Task: estimate the vdW-DF3-opt1 result for In substituting for Bi (11-fold site) in a sheet of CuBi (1 in 16) (remark: doubtful).
Answer: electron work function 4.0 eV

Task: estimate the r²SCAN result for the monoclinic GaAlCl4(001) surface in P21/c (14.1 Å film).
Answer: CBM depth below vacuum 2.6 eV